First-principles data

Compound	Space group	System	Method	Remark	Result
HfTiO4 (100) surface	P-421m, #113	9.3 Å film	LDA	-	mean distance to the nearest neighbour 1.880 Å; distance between the film's outermost nuclei 9.016 Å; shortest distance between two atoms 1.801 Å
As	-	thin film exposing the (11-20) face, about 10 Å thick, with Sb for the outermost As	PBE	-	mean distance to the nearest neighbour 2.593 Å; height between the outermost atoms 8.682 Å; distance from a replaced site to the nearest atom of the rest of the film 2.734 Å
Sc2YN3 (110) surface	I4/mmm, #139	4.6 Å film	PBEsol	-	mean distance to the nearest neighbour 2.155 Å; distance between the film's outermost nuclei 2.433 Å; shortest distance between two atoms 2.081 Å
beta-Si3N4 (0001) surface	P63/m, #176	5.9 Å film	PBE	-	mean distance to the nearest neighbour 1.669 Å; distance between the film's outermost nuclei 4.847 Å; shortest distance between two atoms 1.616 Å
β-SbO2	C2/c	(110) surface, 7.9 Å film	r2SCAN	-	mean distance to the nearest neighbour 1.955 Å; distance between the film's outermost nuclei 6.887 Å; shortest distance between two atoms 1.925 Å
fcc Ru (111) surface	-	10.9 Å film	PBEsol	-	mean distance to the nearest neighbour 2.597 Å; distance between the film's outermost nuclei 8.539 Å; shortest distance between two atoms 2.581 Å
TaN	-	(11-20) film, about 9 Å thick, with W for the outermost Ta	PBEsol	-	mean distance to the nearest neighbour 2.131 Å; height between the outermost atoms 7.030 Å; distance from a replaced site to the nearest atom of the rest of the film 2.028 Å
Al3BiAsSb (11-20) surface	P3m1, #156	6.4 Å film	r2SCAN	-	mean distance to the nearest neighbour 2.572 Å; distance between the film's outermost nuclei 5.145 Å; shortest distance between two atoms 2.422 Å
MnSe2 (001) surface	Pa-3, #205	11.6 Å film	PBEsol	not the ground state	mean distance to the nearest neighbour 2.372 Å; distance between the film's outermost nuclei 10.59 Å; shortest distance between two atoms 2.354 Å
orthorhombic GeS	Pnma	sheet, 2 layers	rev-vdW-DF2	-	mean distance to the nearest neighbour 2.436 Å; height between the outermost atoms 7.881 Å; mean spacing of the layers 5.253 Å
CoNiSi4	R-3m	(11-20) surface, 7.5 Å film	PBEsol	-	mean distance to the nearest neighbour 2.306 Å; distance between the film's outermost nuclei 5.775 Å; shortest distance between two atoms 2.279 Å
Ta2CSe (010) surface	Imm2, #44	4.8 Å film	PBEsol	-	mean distance to the nearest neighbour 2.257 Å; distance between the film's outermost nuclei 3.570 Å; shortest distance between two atoms 2.062 Å
WMoSi4	-	thin film exposing the (100) face, about 9 Å thick ({110} on the underlying tetragonal axes), with Nb for the outermost Mo	PBE	-	mean distance to the nearest neighbour 2.561 Å; height between the outermost atoms 7.017 Å; distance from a replaced site to the nearest atom of the rest of the film 2.642 Å
Si3C (11-20) surface	R3m, #160	3.4 Å film	PBE	-	mean distance to the nearest neighbour 1.915 Å; distance between the film's outermost nuclei 2.737 Å; shortest distance between two atoms 1.772 Å
SnGe2STe2 (010) surface	Cm, #8	8.4 Å film	PBE	-	mean distance to the nearest neighbour 2.662 Å; distance between the film's outermost nuclei 6.590 Å; shortest distance between two atoms 2.374 Å
HfC	-	thin film exposing the (110) face, about 14 Å thick, with Nb for the outermost Hf	LDA	-	mean distance to the nearest neighbour 2.229 Å; height between the outermost atoms 12.84 Å; distance from a replaced site to the nearest atom of the rest of the film 2.103 Å
Na2Au	I4/mcm	(101) surface, 10.9 Å film	LDA	-	mean distance to the nearest neighbour 2.833 Å; distance between the film's outermost nuclei 9.593 Å; shortest distance between two atoms 2.696 Å
PbSnO2	P4/nmm, #129	ultrathin sheet, 4 layers	PBE+D3(BJ)	-	mean distance to the nearest neighbour 2.276 Å; height between the outermost atoms 17.15 Å; mean spacing of the layers 4.907 Å
TiMo (010) surface	Cmmm, #65	11.5 Å film	LDA	-	mean distance to the nearest neighbour 2.612 Å; distance between the film's outermost nuclei 9.183 Å; shortest distance between two atoms 2.609 Å
HfSi (11-20) surface	P63/mmc, #194	3.7 Å film	PBE	-	mean distance to the nearest neighbour 2.634 Å; distance between the film's outermost nuclei 2.212 Å; shortest distance between two atoms 2.634 Å
hcp Ni (0001) surface	P63/mmc, #194	11.9 Å film	LDA	-	mean distance to the nearest neighbour 2.411 Å; distance between the film's outermost nuclei 9.882 Å; shortest distance between two atoms 2.407 Å
WMo2Si6	C222	(001) surface, 6.6 Å film	PBE	-	mean distance to the nearest neighbour 2.536 Å; distance between the film's outermost nuclei 4.502 Å; shortest distance between two atoms 2.451 Å
C1b NiMnSb (110) surface	-	10.4 Å film	PBE	-	mean distance to the nearest neighbour 2.507 Å; distance between the film's outermost nuclei 8.586 Å; shortest distance between two atoms 2.402 Å
TiWSi4 (110) surface	F222, #22	4.0 Å film	LDA	-	mean distance to the nearest neighbour 2.532 Å; distance between the film's outermost nuclei 2.338 Å; shortest distance between two atoms 2.490 Å
GaSb	I-4m2	(100) surface, 5.4 Å film	PBEsol	-	mean distance to the nearest neighbour 2.884 Å; distance between the film's outermost nuclei 3.450 Å; shortest distance between two atoms 2.884 Å
GaAlN2 (100) surface	Pmn21, #31	7.9 Å film	PBEsol	-	mean distance to the nearest neighbour 1.857 Å; distance between the film's outermost nuclei 6.383 Å; shortest distance between two atoms 1.790 Å
CoFe (11-20) surface	R-3m, #166	5.1 Å film	PBE	-	mean distance to the nearest neighbour 2.419 Å; distance between the film's outermost nuclei 3.765 Å; shortest distance between two atoms 2.399 Å
Cu3Pt	Pm-3m	(111) surface, 6.5 Å film	PBE	-	mean distance to the nearest neighbour 2.606 Å; distance between the film's outermost nuclei 4.284 Å; shortest distance between two atoms 2.599 Å
In6Sn (100) surface	C2/m, #12	11.2 Å film	PBEsol	-	mean distance to the nearest neighbour 3.173 Å; distance between the film's outermost nuclei 9.392 Å; shortest distance between two atoms 3.120 Å
BaZn2As2	Pnma	(010) surface, 4.2 Å film	LDA	-	mean distance to the nearest neighbour 2.539 Å; distance between the film's outermost nuclei 2.612 Å; shortest distance between two atoms 2.385 Å
TiGeSi	C2/c	(001) surface, 10.9 Å film	PBE	-	mean distance to the nearest neighbour 2.565 Å; distance between the film's outermost nuclei 9.146 Å; shortest distance between two atoms 2.475 Å
Fe2Co5	-	thin film exposing the (100) face, about 8 Å thick ({310} on the underlying cubic axes), with Ti for the outermost Fe	PBE	doubtful	mean distance to the nearest neighbour 2.398 Å; height between the outermost atoms 6.960 Å; distance from a replaced site to the nearest atom of the rest of the film 2.474 Å